First-principles data

We ran PBE0 on the (Va$_{O}$ + Sc$_{Hf}$) complex in monoclinic HfO$_2$ and found that its binding energy of the complex (Sc$_{Hf}$ (q = 0) + Va$_{O}$ (q = +2) ⇌ (Sc$_{Hf}$-Va$_{O}$) (q = +2), energy released on pairing) is 0.59 eV, its binding energy of the complex (Sc$_{Hf}$ (q = -1) + Va$_{O}$ (q = +2) ⇌ (Sc$_{Hf}$-Va$_{O}$) (q = +1), energy released on pairing) is 0.91 eV, its binding energy of the complex (Sc$_{Hf}$ (q = -1) + Va$_{O}$ (q = +1) ⇌ (Sc$_{Hf}$-Va$_{O}$) (q = 0), energy released on pairing) is 0.50 eV, its binding energy of the complex (Sc$_{Hf}$ (q = -1) + Va$_{O}$ (q = 0) ⇌ (Sc$_{Hf}$-Va$_{O}$) (q = -1), energy released on pairing) is 0.00 eV and its binding energy of the complex (Sc$_{Hf}$ (q = -1) + Va$_{O}$ (q = -1) ⇌ (Sc$_{Hf}$-Va$_{O}$) (q = -2), energy released on pairing) is -0.25 eV.